Task: estimate the r2SCAN+rVV10 result for one He atom in a-InGaZnO4 (at one cell's lowest site, centred 1.87 Å from the nearest atom of the undisturbed glass, closest contact He to O 2.38 Å) (remark: not checked against measurements; a learned potential made the glass; bonds of the glass change).
Answer: solution energy (from the free gas, negative if bound) 0.41 eV and zero-point correction to the solution energy 0.05 eV

Task: estimate the transition-state theory on r2SCAN+rVV10 result for the reaction HfCpCl3 → HfCl3* + C5H5* (HfCpCl3 = trichloro(cyclopentadienyl)hafnium) on clean TiSi2(001) with the C54 structure (1.57 nm² cell, gas at 10 Pa) (remark: this method missed its lab check on sticking probabilities; a higher saddle may lie on the way; includes a rearrangement of the surface; other bonds change too; the slab has a lower form; with estimated vibrations).
Answer: log10 of the prefactor of the reaction from the adsorbed state in s⁻¹ (250 °C) 13.7 and log10 of the rate constant of the reaction from the adsorbed state in s⁻¹ (250 °C) 8.3

Task: estimate the HSE06 on r2SCAN geometries result for an O atom (bonded to 2 Ga and 1 Zn; 3.61 Å from the defect) at interstitial H (charge +1; as a hydroxyl; nearest metals Ga at 2.3 Å, Ga at 2.4 Å, Ga at 2.5 Å, Ga at 2.5 Å and Ga at 3.1 Å) in amorphous Ga-Zn oxide (Ga:Zn = 5:1) (remark: such values missed their lab check; a learned potential made the glass).
Answer: quadrupole coupling C_Q of ¹⁷O 5.02 MHz

Task: estimate the LDA result for Y-doped wurtzite AlN with Y on 41.7% of cation sites (stress-free, one quasi-random Al28Y20N48 cell, uniform polarization reversal through the layered hexagonal structure) (remark: the same calculation in r2SCAN+rVV10 missed its lab check; real films switch at far lower fields).
Answer: intrinsic coercive field from the path's steepest slope (forward) 12.8 MV/cm and intrinsic coercive field from the path's steepest slope (backward) 15.8 MV/cm

Task: estimate the r2SCAN result for cubic Ta (space group Im-3m) (in biaxial tension in (111), equal strains in the plane, free along its normal).
Answer: stiffness of the softest long-wavelength acoustic wave (at 4% biaxial strain) 32.2 GPa and stiffness of the softest long-wavelength acoustic wave (at 6% biaxial strain) 26.2 GPa

Task: estimate the PBEsol result for yttrium-doped Ga0.75Sc0.25N, rocksalt phase, doping level 4.17% of cation sites (stress-free, one quasi-random Ga34Sc12Y2N48 cell) (remark: not checked against measurements).
Answer: lattice constant a 4.325 Å

Q: What does HSE06 on r2SCAN geometries give for an O atom (bonded to 4 In; 2.67 Å from the defect) at interstitial H (charge -1; as H on metal; nearest metals In at 1.9 Å, In at 2.0 Å, Ga at 2.8 Å, Ga at 3.2 Å and In at 3.4 Å) in amorphous In-Ga-O with In:Ga = 3:1 (remark: such values missed their lab check; a learned potential made the glass; usually not the lowest form at this charge)?
A: The quadrupole coupling C_Q of ¹⁷O is 2.58 MHz.

Task: estimate the r2SCAN+rVV10 result for one HF molecule in densified a-SiO2 (at one cell's lowest site, centred 2.82 Å from the nearest atom of the undisturbed glass, closest contact H to O 1.80 Å, at rest) (remark: the glass is a bond-switching model).
Answer: Bader charge of the molecule -0.03 e, bond length in the molecule 0.947 Å, largest displacement of an atom of the glass 0.17 Å and strain energy of the glass 0.06 eV

Q: What does r2SCAN give for one added water molecule (whole or as two hydroxyls) in amorphous In-Ga oxide (In:Ga = 1:2) (charge 0, as two hydroxyls, with O bonded to Ga at 1.86 Å, Ga at 2.09 Å, and O bonded to Ga at 1.89 Å, Ga at 2.07 Å) (remark: a learned potential made the glass)?
A: The highest harmonic wavenumber of the defect's atoms, with the host held is 3385 cm-1 and the mean Bader charge of that O is -1.31 e.

Q: What does HSE06 give for the F_i–F_O complex in bixbyite In2O3 (space group Ia-3) (charge +1, spin 1/2, about C1 symmetry, nucleus: In with 5 O at 2.10 to 2.23 Å and 1 F at 2.16 Å, 2.23 Å from the atom with the most spin) (remark: the isotropic part lacks core polarization)?
A: The isotropic ¹¹⁵In hyperfine coupling a is -153 MHz and the axial ¹¹⁵In hyperfine coupling b (A∥ = a + 2b) is 4.97 MHz.

Task: estimate the transition-state theory on r2SCAN+rVV10 result for the reaction Ru(tmm)(CO)3 → C7H5O3Ru* + H* (by C-H scission; Ru(tmm)(CO)3 = tricarbonyl(trimethylenemethane)ruthenium) at a full inhibitor layer of ethanethiol (bound by EtSH → C2H5S* + ½ H2; 6.3 per nm²), less one molecule per cell, on clean Ru(0001) (1.57 nm² cell, gas at 10 Pa) (remark: not checked against measurements; an unconfirmed saddle; assumes that the H is carried off; the inhibitors move aside, over an unknown barrier; with estimated vibrations).
Answer: log10 of the net rate per site in s⁻¹, ignoring competing reactions (150 °C) -20.9, log10 of the net rate per site in s⁻¹, ignoring competing reactions (250 °C) -17.2 and log10 of the net rate per site in s⁻¹, ignoring competing reactions (350 °C) -14.6

Q: What does r2SCAN+rVV10 give for layered hexagonal phase of Al0.75Sc0.25N with a gadolinium cation fraction of 16.7%, constrained to stay flat (stress-free, one quasi-random Al28Sc12Gd8N48 cell)?
A: The volume per cation site is 23.97 Å³ and the c/a ratio is 1.274.